First-principles data

Task: estimate the r²SCAN+rVV10 result for the reaction O-H* + Ru(EtCp)2 → O-Ru(EtCp)* + EtCpH (Ru(EtCp)2 = bis(ethylcyclopentadienyl)ruthenium) at a full inhibitor layer of bis(dimethylamino)dimethylsilane (bound by SiMe2(NMe2)2 + H* → SiC4H12N* + C2H7N; 0.7 per nm²) on methylated a-SiO₂ (SiOCH model) with 2.8 Si-CH₃ and 1.4 OH per nm² (1.45 nm² cell) (remark: an unconfirmed saddle; one patch of a glass that a learned potential made; the slab may have a lower form).
Answer: reacting H-C distance at the transition state 1.35 Å, reacting Ru-O distance at the transition state 2.15 Å, reacting O-H distance at the transition state 1.25 Å, reacting Ru-C distance at the transition state (shortest of 5) 2.16 Å and reacting Ru-C distance at the transition state (longest of 5) 3.07 Å